{"formula": "amorphous InGaZnO4 (cooled at 3 K/ps)", "case": "O atom (bonded to 1 In, 2 Ga and 1 Zn; 2.80 Å from the defect) at an O vacancy holding two H (charge +2; as one H on metal and a hydroxyl; the missing O was bonded to 1 In, 1 Ga and 1 Zn; nearest metals In at 2.0 Å, Ga at 2.0 Å, Zn at 2.5 Å, Zn at 2.9 Å and Ga at 2.9 Å)", "xc": "LAK on r2SCAN geometries", "remark": "such values missed their lab check; a learned potential made the glass", "quadrupole coupling C_Q of ¹⁷O [MHz]": -4.42}
{"formula": "a-In–Ga–Zn–O with cation ratio In:Ga:Zn = 2:1:1", "case": "O atom (bonded to 3 In and 1 Zn at 1.96 to 2.31 Å), defect-free, quenched sample 6", "xc": "r2SCAN with semicore states", "remark": "such values missed their lab check; a learned potential made the glass", "quadrupole coupling C_Q of ¹⁷O [MHz]": 0.87}